Calculated properties

SnHfS2Se2 (P2/m), sheet, 2 layers by r2SCAN+D3(BJ) => cleavage energy 0.3 J m-2
Mo2Ta2O11 (R-3m), sheet, 1 layer by PET-OMat-S+D3(BJ) (machine-learned potential) => cleavage energy 0.4 J m-2
Bi4Sb2Se3Te6 (Cm), sheet, 1 layer by PBE+D3(BJ) => cleavage energy 0.4 J m-2
GeBiSbTe4 (R3m), sheet, 1 layer by optB88-vdW (remark: doubtful: it includes the strain energy of another functional's geometry) => cleavage energy 0.4 J m-2
GeSe2 (P-3m1), sheet, 1 layer by PBE+D3(BJ) => cleavage energy 0.4 J m-2
Sn2S3Se (Cm), sheet, 1 layer by MACE-MPA-0+D3(BJ) (machine-learned potential) => cleavage energy 0.4 J m-2
Hf3ZrSe8 (C2/m), sheet, 2 layers by PBE+D3(BJ) => cleavage energy 0.5 J m-2
β-gallium monosulfide (P63/mmc), sheet, 3 layers by PBE+D3(BJ) => cleavage energy 0.3 J m-2
GaInO2 (R3m), sheet, 1 layer by LDA => cleavage energy 0.4 J m-2
γ-gallium monoselenide (R3m), sheet, 2 layers by PBE+D3(BJ) => cleavage energy 0.3 J m-2
FeMnSeTe (Pmm2), sheet, 1 layer by PBE+D3(BJ) => cleavage energy 0.6 J m-2
AlNbN2Br2 (Pm), sheet, 2 layers by PBE+D3(BJ) => cleavage energy 0.4 J m-2
CuSnO2 (P4mm), sheet, 1 layer by PBE+D3(BJ) => cleavage energy 0.4 J m-2
guanajuatite (bismuth triselenide), sheet, 1 layer by r2SCAN+D3(BJ) => cleavage energy 0.5 J m-2
BiSbS3 (C2/m), sheet, 1 layer by PBEsol+D3 (remark: doubtful: it includes the strain energy of another functional's geometry) => cleavage energy 0.5 J m-2
antimony(III) sulfide (C2/m), sheet, 1 layer by PBE+D3(BJ) => cleavage energy 0.3 J m-2